DFT results

Task: estimate the DD-PBE0 on HSE06 geometries result for Os on the Zr site in m-zirconium(IV) oxide (charge state -3, total spin 1/2, approximate point group C1) (remark: this charge is never the stable one).
Answer: net spin on all the O atoms 0.16 electrons, net spin on all the Os atoms 0.90 electrons and net spin on all the Zr atoms -0.06 electrons

Q: What does PBEsol on HSE06 geometries give for Pb on Si's site in α-quartz SiO2 (P3221) (charge -1, spin 1/2, about C1 symmetry)?
A: The net spin on all the O atoms is 0.67 electrons, the net spin on all the Pb atoms is 0.30 electrons and the net spin on all the Si atoms is 0.02 electrons.

Q: What does DD-PBE0 on HSE06 geometries give for Sc on Y's site in cubic Y2O3 (Ia-3) (charge +1, spin 1/2, on the Y site with 6 O at a mean 2.28 Å, about C1 symmetry)?
A: The net spin on all the O atoms is 1.03 electrons, the net spin on all the Sc atoms is -0.01 electrons and the net spin on all the Y atoms is -0.02 electrons.